Calculated properties

With GGA-PBEsol, we obtain for the (110) surface of Fr2NbBr6 (Fm-3m) (3.8 Å film) a WF of 4.1 eV. Calculations on a (010) surface slab of Mn2Ag2AlS6 (manganese silver aluminum sulfide) (thickness ≈ 10 Å, indices referred to the ordered cell, Te substituted for the outermost S) with GGA-PBEsol yield an average nearest-neighbor distance ⟨dNN⟩ of 2.339 Å, a separation of the outermost nuclei along the surface normal of 9.607 Å and a shortest interatomic distance between a substituted site and the remainder of the film of 2.491 Å. Calculations on a (1 0 0)-oriented surface of Mn-Cu-Zn compound MnCu2Zn6 (C2/m, monoclinic) (d_slab = 10.5 Å) with r²SCAN (remark: not the ground state) yield a WF of 4.0 eV. Calculations on the (0001) surface of EuCd2Sb2 (P-3m1) (14.9 Å film) with GGA-PBEsol yield a net magnetic moment μ of 1.4 Bohr magnetons per atom. Calculations on N replacing O (site 1 of 4) in strontium tin oxide (C222_1, orthorhombic) (site fraction 1/24) with HSE yield a calculated energy gap between occupied and unoccupied states of 1.755 eV, a total spin magnetic moment of the cell of 1 μ_B and a largest local spin magnetic moment μ_spin of 0.711 μ_B. Calculations on a (010) film of Au4CuGa (about 11 Å thick ({001} on the underlying tetragonal axes)) with HSE yield a WF of 4.9 eV. Calculations on a neutral C vacancy defect (next to 6 Ta) in Zr2Ta2MoC5 (zirconium tantalum molybdenum carbide) (C2/m, monoclinic) (supercell of 30 atoms) with HSE yield a DOS near EF (about ±0.4 eV) of 0.233 states/eV per atom. With AM05, we obtain for Nb replacing Ga in chalcopyrite CGSe (site fraction 1/10) a total spin magnetic moment of the cell of 1.926 μ_B and a largest local spin magnetic moment μ_spin of 1.228 μ_B.